Computed values

Compound & Space group & Case & Functional & Remark & Equilibrium activation energy of diffusion by vacancies, from its most stable site [eV] \\
\hline
rhenium & P63/mmc & Li dissolved & r2SCAN & this method missed its lab check on differences between solutes & 4.78 \\